First-principles data

bare Si0.5Ge0.5(100), with buckled dimers (p(2×2)) versus amorphous SiO2 with 4.1 OH per nm², initial uptake of SiH3Cl with no inhibitor, P_prec = 10 Pa / transition-state theory on rev-vdW-DF2//r2SCAN+rVV10 (no better than guessing on published processes) (remark: this method missed its lab check on sticking probabilities; first steps on ideal surfaces, not a film's selectivity; one patch of a glass that a learned potential made; the limits are for a further step that takes 1 s or no time; the slab has a lower form; this approach missed its lab check on selectivity; uptake on bare SiGe may be too low) / common logarithm of the uptake rate on the bare SiGe surface normalized to that on SiO2 (lower limit, 400 °C): 4.1 / common logarithm of the uptake rate on the bare SiGe surface normalized to that on SiO2 (lower limit, 500 °C): 2.1 / common logarithm of the uptake rate on the bare SiGe surface normalized to that on SiO2 (lower limit, 600 °C): 0.5 / upper bound of the log10 uptake rate on bare SiGe relative to SiO2 at 400 °C: 8.4 / upper bound of the log10 uptake rate on bare SiGe relative to SiO2 at 500 °C: 7.8 / upper bound of the log10 uptake rate on bare SiGe relative to SiO2 at 600 °C: 7.3